Calculated properties

ωB97M-V//r²SCAN+rVV10 predicts that the reaction La(DME)* + 3 Cl* → La vacancy + LaCl3(DME)(g) (DME = 1,2-dimethoxyethane) at a top La atom (originally bonded to 8 Cl) on LaCl3(10-10) (1.96 nm² cell) (remark: not checked against measurements) has a desorption energy of the etching product of 4.88 eV.

RPBE//r²SCAN+rVV10 predicts that the reaction Al(OiPr)3* → Al vacancy + Al(OiPr)3(g) at a top Al atom (originally bonded to 5 F) on 5-coordinate surface site on α-AlF3(01-12) (surface unit cell of 1.92 nm²) (remark: not checked against measurements; a state may be metastable) has a desorption energy of the etching product of 1.78 eV.

rev-vdW-DF2//r²SCAN+rVV10 gives the reaction Hf(OCH3)4* → Hf vacancy + Hf(OCH3)4(g) at a top Hf atom (originally bonded to 6 F; already out on the surface, 6.3 Å from its lattice site) on m-HfO2(-111) fluorinated to 18.3 F per nm² (1.31 nm² supercell with the surface rebuilt) (remark: not checked against measurements; includes a rearrangement of the surface; the surface has many rebuilt forms, and lower ones may exist; the surface is metastable, as it has a lower form) a desorption energy of the etching product of 2.94 eV.

RPBE//r²SCAN+rVV10 predicts that the reaction Zr(THF)* + 4 F* → ZrF4(THF)(g) at the added Zr atom (originally bonded to 6 F) on β-ZrF4(100) with one additional formula unit of ZrF4 (surface unit cell of 1.54 nm²) (remark: not checked against measurements) has a desorption energy of the etching product of -0.12 eV.